First-principles data

- the aqueous equilibrium [Ga(H2O)6]³⁺ + I⁻ ⇌ [GaI(H2O)5]²⁺ + H2O: ωB97M-V/SMD//B3LYP-D4 with 12 explicit outer waters plus a DLPNO-CCSD(T) correction found without them (remark: the same calculation in ωB97M-V/SMD missed its lab check; the method's mean absolute error on like measurements is 2.3 log units) log K for binding at 25 °C -4.8
- reaction [Al(H2O)6]³⁺ + CH3O3S⁻ ⇌ [Al(CH3O3S)(H2O)5]²⁺ + H2O in aqueous solution, ligand, in any protonation state: methanesulfonate: r2SCAN-D4/SMD//B3LYP-D4 with no outer waters (remark: the same calculation in ωB97M-V/SMD missed its lab check; the method's mean absolute error on like measurements is 8.8 log units) log K for binding at 25 °C 4.9
- complex formation step C2H3N + [Ru(H2O)6]³⁺ ⇌ [Ru(C2H3N)(H2O)5]³⁺ + H2O in aqueous medium, ligand, in any protonation state: acetonitrile: ωB97M-V/SMD//B3LYP-D4 with 12 explicit outer waters (remark: this method missed its lab check; the method's mean absolute error on like measurements is 1.8 log units) log K for binding at 25 °C 5.4, Δ_rG° at 25 °C -30.6 kJ/mol
- ligand substitution [Bi(H2O2)(OH)(H2O)4]²⁺ + HO2⁻ ⇄ [Bi(HO2)2(H2O)4]⁺ + H2O in aqueous medium, ligand, in any protonation state: peroxide: ωB97M-V/C-PCM//B3LYP-D4 with no outer waters (remark: the same calculation in ωB97M-V/SMD missed its lab check) log K for binding at 25 °C 28.7